DFT results

Q: What does r2SCAN+rVV10 give for the Ba6Zn2Ga (010) surface (space group Fmmm, orthorhombic)?
A: The work function is 2.58 eV.

Task: estimate the DFT (r2SCAN) result for the Cs2Rb4O (110) surface (space group I4/mmm, tetragonal).
Answer: work function 1.95 eV

Q: What does DFT (r2SCAN) give for the LiSrO (110) surface (space group P4/nmm, tetragonal)?
A: The work function is 2.08 eV.

Q: What does DFT (r2SCAN) give for the Co2MnSn (331) surface (space group Fm-3m, cubic)?
A: The work function is 4.28 eV.

Q: What does DFT (r2SCAN) give for the CaRuIr (110) surface (space group Imma, orthorhombic)?
A: The work function is 3.66 eV.

Task: estimate the DFT (r2SCAN) result for the Ta3Os (110) surface (space group P4/mmm, tetragonal).
Answer: work function 4.62 eV

Task: estimate the DFT (r2SCAN) result for the YbSn3 (211) surface (space group Pm-3m, cubic).
Answer: work function 3.86 eV

Q: What does DFT (r2SCAN) give for the (01-13) surface of Hf3C2N (space group P-3m1)?
A: The work function is 3.42 eV.